PBEsol+D3 run on CuPt-ordered InGaAs2(11-20) surface, 10.6 Å thick layer finished: electron affinity (EA) = 4.2 eV
PBEsol run on FePTe3, neutral P vacancy in a sheet, 30-atom cell (remark: doubtful: the moment doesn't fit the electron count, so bands are partly filled on this k-mesh) finished: theoretical ε(lowest unoccupied) − ε(highest occupied) = 0.000 eV
PBEsol run on AlN(0 0 1) surface (space group Fm-3m), 10.1 Å thick layer finished: E_surf = 1.6 J/m^2
PBE run on CuPt-ordered GaAlAs2(11-20) surface, 10.1 Å thick layer finished: electron affinity (EA) = 4.4 eV
PET-OMat-S (machine-learned potential) run on γ-InSe (space group R3m), atomically thin sheet, 1-layer-thick film (remark: doubtful: it includes the strain energy of another functional's geometry) finished: formation energy = -0.5 eV atom⁻¹
vdW-DF run on HfZr3N4 (space group P-6m2) finished: theoretical band gap Eg = 0.0 eV
revPBE run on rocksalt TaC(0 0 1) surface, 11.1 Å thick layer finished: density of states within about 0.2 eV of the Fermi energy = 0.315 states/eV per atom
PBE+D3 run on BiSbS3, neutral antimony-site vacancy in a sheet, cell size N_atoms = 20 (remark: doubtful) finished: electron work function = 6.0 eV
PBE+D3(BJ) run on HfSTe (space group P-6m2), Cl substituting for S, 1 in 8 finished: unit cell dimension a = 3.616 Å, unit-cell parameter c = 13.08 Å, doped-site bond distance d_avg, averaged over the 3 nearest neighbours = 2.752 Å, change in cell volume per atom = 0.884 %
LDA run on AgTaO3(11-20) surface (space group R-3c), 10.9 Å thick layer finished: electron affinity (EA) = 4.3 eV
LDA run on stishovite (SiO2) (space group P42/mnm), P substituting for O, under -3.6% of biaxial strain in the (001) plane, 1 in 16 finished: total spin magnetic moment of the cell = 1 μ_B, highest spin magnetic moment among all atomic sites = 0.322 μ_B
PBE+rVV10L run on B1 ZrN(0 0 1) surface, 20.5 Å thick layer finished: electron work function = 2.3 eV [expt.: ZrN (Fm-3m): work function 3.9 eV]
PBE run on orthorhombic CsPbBr3(0 1 0) surface (space group Pnma), 9.1 Å thick layer (remark: doubtful: it includes the strain energy of another functional's geometry) finished: E_surf = 0.2 J/m^2
PBE run on Al2SeS, atomically thin sheet finished: unit cell dimension a = 3.678 Å, average distance from each atom to its closest neighbor = 2.400 Å, distance between the outermost atomic planes = 4.822 Å, mean nearest-neighbour (NN) distance of aluminum for a coordination number of 4 = 2.448 Å
PBE run on Pt5ZnP (space group P4/mmm), sulfur at the phosphorus position, 1 out of 4 finished: density of states within about 0.4 eV of the Fermi energy = 0.383 states/eV per atom
r2SCAN run on CoCu2(1 1 0) surface (space group C2/m), 7.1 Å thick layer (remark: doubtful: it includes the strain energy of another functional's geometry) finished: E_surf = 2.1 J/m^2
PBE run on TaNbC2 (space group P-6m2), vanadium at the tantalum position (site 1 of 2), 1 out of 9 finished: unit cell dimension a = 3.708 Å, unit-cell parameter c = 13.19 Å, doped-site bond distance d_avg, averaged over the 5 nearest neighbours = 2.113 Å, change in cell volume per atom = -0.972 %
PBE run on BN (space group F-43m), Si substituting for N, 1 in 27 (remark: doubtful: it includes the strain energy of another functional's geometry) finished: energy of substitution = 11.2 eV
MACE-MPA-0 (machine-learned potential) run on Li2TaNbO6 (space group R3) finished: average volume per atom = 12 Å3/atom
HSE06 run on ScSi2NbO8 (space group I-4m2), gallium at the silicon position (site 1 of 2), 1 out of 6 finished: theoretical largest Eg near the Fermi energy = 4.009 eV, theoretical ε(lowest unoccupied) − ε(highest occupied) = 0.000 eV, total spin magnetic moment of the cell = 0.998 μ_B, highest spin magnetic moment among all atomic sites = 0.084 μ_B
revPBE run on Y3AlO6(0 1 0) surface (space group Cm), 5.2 Å thick layer finished: ionization energy = 4.4 eV
r2SCAN run on griceite (LiF), (1 1 0) slab, 7.2 Å thick layer finished: E_surf = 0.9 J/m^2 [expt.: LiF (Fm-3m): surface energy 0.34 J/m² (experimental)]
PBE run on zincblende GaN(1 1 0) surface, 9.7 Å thick layer finished: electron affinity (EA) = 4.3 eV [expt.: GaN (P63mc): electron affinity 4.1 eV]
r²SCAN+SOC run on SnPb3Ge2Si2 (space group Fmm2) (remark: doubtful: it includes the strain energy of another functional's geometry) finished: formation energy = 0.3 eV atom⁻¹
PBE0@PBE run on Cd4I3Br3Cl2, atomically thin sheet (remark: doubtful) finished: ionization energy = 7.5 eV
PET-OMat-S+D3(BJ) (machine-learned potential) run on W3MoSe4TeS3 (space group Pm) finished: formation energy = -0.7 eV atom⁻¹
PBEsol run on VWS2Se2, sheet (remark: doubtful) finished: density of states within about 0.4 eV of the Fermi energy = 0.511 states/eV per atom
r2SCAN run on PbMgSeTe(11-20) surface (space group R3m), 4.3 Å thick layer finished: theoretical lowest direct bandgap = 2.530 eV
PBE run on Li2PdIn (space group F-43m), neutral lithium-on-palladium antisite, cell size N_atoms = 32 finished: average outward movement of the atoms coordinating the defect site = 0.037 Å, maximum host-atom displacement = 0.044 Å
HSE06@PBE run on MgCdSSe(11-20) surface (space group P3m1), 8.3 Å thick layer finished: theoretical band gap Eg = 3.3 eV
LDA run on NbSSe (space group P-3m1), atomically thin sheet, 1-layer-thick film finished: density of states within about 0.2 eV of the Fermi energy = 0.910 states/eV per atom
SevenNet-l3i5 (machine-learned potential) run on Hf2TiCN2 (space group Imm2) finished: VRH shear modulus G = 138.2 GPa, Young's modulus E in the Hill approximation = 347.8 GPa